Q: What does r2SCAN+rVV10 give for the band of the antisymmetric Ge-H stretch of GeH3 bonded to Si (one mode per cell) at the reacting site after the step GeH4(g) → GeH3* + H* (at the two atoms of one dimer (bare Si and bare Si)) on clean Si0.25Ge0.75(001)-2×1 (2.5 nm² supercell) (remark: the product may have lower forms)?
A: The harmonic wavenumber is 2142 cm^-1, the 0→1 transition wavenumber (Morse oscillator estimate) is 2064 cm^-1 and the harmonic wavenumber with deuterium substituted for hydrogen is 1527 cm^-1.

Q: What does DFT-r2SCAN give for C on Si's site next to Zn on Si's site in diamond cubic Si in Fd-3m (charge -2, C3v symmetry, local vibrational mode: the only one, 2-fold degenerate)?
A: The harmonic wavenumber is 683 cm^-1, the harmonic vibrational frequency (64-site supercell, single k-point) is 675 cm^-1 and the harmonic frequency with ¹³C substituted for ¹²C at the defect C atom is 662 cm^-1.

Task: estimate the ωB97X-D3(BJ) result for gaseous WClBr (name: bromochlorotungsten) (remark: a ground state's spin is unsure).
Answer: harmonic wave number ν̃ of vibration 1 of 3 in order of increasing energy 53 cm^-1, harmonic wave number ν̃ of vibration 2 of 3 in order of increasing energy 273 cm^-1 and harmonic wave number ν̃ of vibration 3 of 3 in order of increasing energy 399 cm^-1

Q: What does r2SCAN+rVV10 give for the band of the bend of SiH bonded to three Ge (mixed with the bend of SiH bonded to two Ge and Si; 2 modes per cell) at the reacting site before the step Si-H* + Hf(NMe2)4 → Si-Hf(NMe2)3* + HNMe2 on Si0.5Ge0.5(100)-(2×1) with the single dangling bond of every dimer atom passivated by H (1.2 nm² supercell) (remark: one random arrangement of the alloy)?
A: The mean harmonic wavenumber weighted by IR intensity is 607 cm^-1 and the harmonic wavenumber with deuterium substituted for hydrogen is 451 cm^-1.

Q: What does rev-vdW-DF2 give for the band of the Si-O stretch of OH bonded to Hf and Si (mixed with the motion of the slab's own bonds; one mode per cell) at the reacting site after the step O-HfCl3* + H2O → O-HfCl2(OH)* + HCl (earlier: HfCl4 binds at O-H and loses Cl as HCl) on α-cristobalite SiO2(101) surface with 4.9 single silanol groups per nm² (1.6 nm² supercell) (remark: such values missed their lab check in r2SCAN+rVV10; the product may have lower forms)?
A: The harmonic wavenumber is 812 cm^-1.

Q: What does HSE06 at r2SCAN's lattice give for a H–Ca defect pair (H_i–Ca_Al) in α-Al2O3 in R-3c, no. 167 (charge 0, C1 symmetry, local vibrational mode: the highest of 2, mainly a stretch of O-H)?
A: The harmonic wavenumber is 3488 cm^-1.

Task: estimate the PBEsol at r2SCAN's lattice result for interstitial B in 4H-SiC (4H polytype, charge +1, C3v symmetry, local vibrational mode: the highest of 2, mostly of atoms other than the defect's B, 2-fold degenerate, in a phonon gap) (remark: its lab check passed, but had no case like this).
Answer: harmonic wavenumber 696 cm^-1

Q: What does PBEsol at r2SCAN's lattice give for a H–Si defect pair (H_i–Si_Ga) in monoclinic Ga2O3 (charge 0, at a 4-fold site of Ga, C1 symmetry, local vibrational mode: the 2nd highest of 5)?
A: The harmonic wavenumber is 1542 cm^-1.

Task: estimate the DFT-PBEsol result for the band of the antisymmetric deformation of CH3 bonded to N (mixed with the antisymmetric deformation of CH3 bonded to C; scissor of CH2 bonded to C and N; 6 modes per cell) at the reacting site after the step N-H* + Hf(NEtMe)4 → N-Hf(NEtMe)3* + HNEtMe on β-Si3N4(0001) with 6.0 NH2 and 6.0 NH per nm² (1.5 nm² cell) (remark: such values missed their lab check in r2SCAN+rVV10; the product may have lower forms).
Answer: mean harmonic wavenumber weighted by IR intensity 1407 cm^-1

Task: estimate the ωB97X-D3(BJ) result for gaseous CdBr2 (name: cadmium dibromide).
Answer: harmonic wave number ν̃ of vibration 1 of 4 in order of increasing energy 65 cm^-1, harmonic wave number ν̃ of vibration 2 of 4 in order of increasing energy 65 cm^-1, harmonic wave number ν̃ of vibration 3 of 4 in order of increasing energy 214 cm^-1 and harmonic wave number ν̃ of vibration 4 of 4 in order of increasing energy 332 cm^-1

Q: What does DFT-r2SCAN give for interstitial O in wurtzite AlN in P63mc (charge -2, C3v symmetry, further mode above the host's phonon bands: the highest of 3, largest on an N with 4 Al as neighbours)?
A: The harmonic wavenumber is 953 cm^-1.

Task: estimate the rev-vdW-DF2 result for the band of the antisymmetric Zn-O stretch of O bonded to four Zn (mixed with the skeletal bend at Zn bonded to two F and two O; skeletal bend at Zn bonded to F and three O; 8 modes per cell) on fluorinated wurtzite ZnO(10-10), with 11.9 F per nm² (1.3 nm² cell) (remark: such values missed their lab check in r2SCAN+rVV10).
Answer: mean harmonic wavenumber weighted by IR intensity 498 cm^-1

Task: estimate the ωB97X-D3(BJ) result for gaseous AlBr2I (name: dibromoiodoaluminium).
Answer: harmonic wave number ν̃ of vibration 1 of 6 in order of increasing energy 78 cm^-1, harmonic wave number ν̃ of vibration 2 of 6 in order of increasing energy 86 cm^-1, harmonic wave number ν̃ of vibration 3 of 6 in order of increasing energy 164 cm^-1, harmonic wave number ν̃ of vibration 4 of 6 in order of increasing energy 215 cm^-1, harmonic wave number ν̃ of vibration 5 of 6 in order of increasing energy 492 cm^-1 and harmonic wave number ν̃ of vibration 6 of 6 in order of increasing energy 521 cm^-1

Q: What does rev-vdW-DF2 give for the band of the O-H stretch of OH bonded to two Zr (4 modes per cell) at the reacting site before the step O-H* + MoO2Cl2 → O-MoO2Cl* + HCl on hydroxylated monoclinic ZrO2(-111) slab carrying 4.5 bridging OH groups per square nanometer (1.3 nm² supercell) (remark: such values missed their lab check in r2SCAN+rVV10)?
A: The mean harmonic wavenumber weighted by IR intensity is 3644 cm^-1.

Task: estimate the DFT-r2SCAN result for an O–H defect pair (O_i–H_i) in orthorhombic hafnium oxide (HfO2) in Pca2_1, no. 29 (charge +1, at a 3-fold site of O, C1 symmetry, local vibrational mode: the 4th highest of 4, a bend or wag of H across its bond to O) (remark: the structure may be metastable in r2SCAN; may lie within the host's longitudinal optical band).
Answer: harmonic wavenumber 821 cm^-1

Q: What does PBEsol at r2SCAN's lattice give for Y on Hf's site next to interstitial H in HfZrO4 in Pc (polar orthorhombic phase, Hf and Zr in alternate (001) planes, charge -2, C1 symmetry, local vibrational mode: the highest of 3)?
A: The harmonic wavenumber is 1434 cm^-1.

Task: estimate the rev-vdW-DF2 result for the band of the wag of NH2 bonded to Ga (mixed with the rock of NH2 bonded to Ga; 6 modes per cell) on GaN(10-10) with NH2 and H coadsorbed one per site on all first-layer Ga and N atoms respectively (1.0 nm² supercell).
Answer: mean harmonic wavenumber weighted by IR intensity 702 cm^-1

Task: estimate the ωB97X-D3(BJ) result for gaseous ZnClBr⁺ (doublet, cation of: bromochlorozinc).
Answer: harmonic wave number ν̃ of vibration 1 of 4 in order of increasing energy 62 cm^-1, harmonic wave number ν̃ of vibration 2 of 4 in order of increasing energy 68 cm^-1, harmonic wave number ν̃ of vibration 3 of 4 in order of increasing energy 198 cm^-1 and harmonic wave number ν̃ of vibration 4 of 4 in order of increasing energy 501 cm^-1

Q: What does ωB97X-D3(BJ) give for gaseous ZnI2⁻ (doublet, anion of: zinc diiodide)?
A: The harmonic wave number ν̃ of vibration 1 of 3 in order of increasing energy is 49 cm^-1, the harmonic wave number ν̃ of vibration 2 of 3 in order of increasing energy is 164 cm^-1 and the harmonic wave number ν̃ of vibration 3 of 3 in order of increasing energy is 204 cm^-1.

Task: estimate the DFT-HSE06 result for a H–C defect pair (H_i–C_S) in tungstenite (WS2) in P6_3/mmc, no. 194 (2H polytype, at the measured lattice, charge -1, C3v symmetry, local vibrational mode: the 3rd highest of 4).
Answer: harmonic wavenumber 664 cm^-1

Q: What does DFT-r2SCAN give for C on O's site next to W on In's site in bixbyite In2O3 in Ia-3 (charge +3, C1 symmetry, local vibrational mode: the 2nd highest of 2 found about its light atoms) (remark: its lab check passed, but had no case like this)?
A: The harmonic wavenumber is 733 cm^-1, the harmonic frequency with ¹³C substituted for ¹²C at the defect C atom is 720 cm^-1 and the ω_harm (¹⁶O→¹⁸O, one O at 1.52 Å from defect C) is 715 cm^-1.

Task: estimate the r2SCAN+rVV10 result for the band of the rock of CH3 bonded to Si (mixed with the motion of the slab's own bonds; the higher in wavenumber of 2 such; 3 modes per cell) at the reacting site after the step C-H* + SiMe3(NMe2) → C-SiMe3* + HNMe2 on diamond(111), with one H on each top C atom (0.9 nm² cell) (remark: the product may have lower forms; less sure, as it couples to atoms that were held).
Answer: mean harmonic wavenumber weighted by IR intensity 856 cm^-1

Task: estimate the RPBE at r2SCAN's lattice result for a Ti–B defect pair (Ti_Mg–B_Mg) in rock-salt MgO (charge +2, C1 but nearly Cs symmetry, local vibrational mode: the highest of 4) (remark: its lab check passed, but had no case like this).
Answer: harmonic wavenumber 1134 cm^-1

Task: estimate the ωB97X-D3(BJ) result for gaseous VS2 (name: vanadium disulfide).
Answer: harmonic wave number ν̃ of vibration 1 of 3 in order of increasing energy 166 cm^-1, harmonic wave number ν̃ of vibration 2 of 3 in order of increasing energy 591 cm^-1 and harmonic wave number ν̃ of vibration 3 of 3 in order of increasing energy 644 cm^-1